First-principles data

Ca2MoO4 (space group Pbca, No. 61)
functional: r2SCAN meta-GGA
net magnetization: 0.00 μB/atom

1T-chromium diselenide
functional: optB88-vdW
net magnetization: 0.74 μB/atom

Fe5Co6Si (space group Immm, No. 71)
functional: r2SCAN meta-GGA
net magnetization: 2.11 μB/atom

Zr3GaN (space group Cmcm, No. 63)
functional: r2SCAN+rVV10
net magnetization: 0.00 μB/atom

InB3O6 (space group P63mc, No. 186)
functional: r2SCAN meta-GGA
net magnetization: 0.00 μB/atom

BiO(NO3) (bismuthyl nitrate) (space group Pcca, No. 54)
functional: r2SCAN+D4
net magnetization: 0.00 μB/atom

Ba2LuBiO6 (space group R-3, No. 148)
functional: r2SCAN meta-GGA
net magnetization: 0.00 μB/atom

LiInF4 (space group Pbcn, No. 60)
functional: HSE06 hybrid DFT
net magnetization: 0.00 μB/atom

D024 ZrPd3 (space group P63/mmc, No. 194)
functional: r2SCAN meta-GGA
net magnetization: 0.00 μB/atom

CaC2S2O6F6 (calcium trifluoromethanesulfonate) (space group R-3, No. 148)
functional: r2SCAN+rVV10
net magnetization: 0.00 μB/atom

CdIn4Sb4S (space group Cm, No. 8)
functional: r2SCAN+rVV10
net magnetization: 0.00 μB/atom

Mg4Hg4Si8P15N (space group P1)
functional: r2SCANh
net magnetization: 0.00 μB/atom

LaCoN3 (space group C2/m, No. 12)
functional: r2SCANh
net magnetization: 0.00 μB/atom

Sr4V4O11 (space group R-3m, No. 166)
functional: r2SCAN meta-GGA
remark: the magnetic order is undecided
net magnetization: 0.00 μB/atom

V4O7 (space group P-1)
functional: r2SCAN+U+rVV10
net magnetization: 0.55 μB/atom

LiAlZrO4 (space group Imma, No. 74)
functional: r2SCAN meta-GGA
net magnetization: 0.00 μB/atom

LaBiOSe2 (space group P4/nmm)
functional: rev-vdW-DF2
net magnetization: 0.00 μB/atom

Gd2HgO4 (space group C2/m)
functional: r2SCAN meta-GGA
remark: the magnetic order is undecided
net magnetization: 0.00 μB/atom

SrI2 (space group Pbca)
functional: r2SCAN meta-GGA
net magnetization: 0.00 μB/atom

NiIn8Ga7Sb16 (space group Fmm2, No. 42)
functional: r2SCAN+rVV10
net magnetization: 0.00 μB/atom

Mg4PdGa (space group I422, No. 97)
functional: r2SCAN meta-GGA
net magnetization: 0.00 μB/atom

AuZn (space group P63/mmc, No. 194)
functional: r2SCAN meta-GGA
net magnetization: 0.00 μB/atom

CrSb3C8N8H20F24 (space group P1, No. 1)
functional: r2SCAN+rVV10
remark: the magnetic order is undecided
net magnetization: 0.02 μB/atom

Y4In2O9 (space group P21/c, No. 14)
functional: r2SCAN meta-GGA
net magnetization: 0.00 μB/atom

TiNi2Rh (space group P4/mmm, No. 123)
functional: r2SCAN meta-GGA
net magnetization: 0.18 μB/atom

beta-strontium bromide
functional: r2SCAN meta-GGA
net magnetization: 0.00 μB/atom

Dy3In5O12 (space group Ia-3d, No. 230)
functional: HSE06+D3
remark: 4f moments left out
net magnetization: 0.00 μB/atom

Th7Co3 (space group P63mc, No. 186)
functional: r2SCAN meta-GGA
net magnetization: 0.00 μB/atom

Y2Zr3Si4 (space group P21/c, No. 14)
functional: r2SCAN meta-GGA
net magnetization: 0.00 μB/atom

Ba7Sr8CuO16 (space group C2/m, No. 12)
functional: r2SCAN0
remark: the magnetic order is undecided
net magnetization: 0.03 μB/atom

NdNi2In (space group Pmma, No. 51)
functional: r2SCAN meta-GGA
remark: 4f moments left out
net magnetization: 0.00 μB/atom

PrCuAs2 (space group P4/nmm, No. 129)
functional: r2SCAN+rVV10
remark: 4f moments left out
net magnetization: 0.00 μB/atom